Simulation summary

LiVTe2 in P63/mmc, on the lattice of LiNbTe2 by HSE -> mean distance to the nearest neighbour 2.783 Å, mean distance from the V site to its 6 nearest neighbours 2.722 Å
SnZnLi2Se2Te2 in #5, lattice fixed to that of Li2CdSnSe2Te2 by r²SCAN -> lowest optical phonon at the zone centre (negative if imaginary) 60.93 cm⁻¹
TiCdBr6 in #148 by r2SCAN+rVV10 -> mean electron mass 1.31 electron masses
SnCd3S2Se2 in #65 by vdW-DF-cx -> density of states within about 0.2 eV of the Fermi level 0.148 states/eV per atom
MgCdSTe in R3m by HISS -> volume 28.6 Å³ per atom
Zn2PCl2 in C2/m, on the lattice of Hg2PCl2 by HSE -> theoretical smallest direct gap 3.207 eV
InScY2N4 in #99, under biaxial strain of +1% in the (001) plane by SCAN -> energy relative to the unstrained cell 2.727 meV/atom, mean in-plane stress, positive in tension 3.084 GPa
KRbAl2O4 in I-4 by r2SCAN+D3(BJ) -> static permittivity 8.4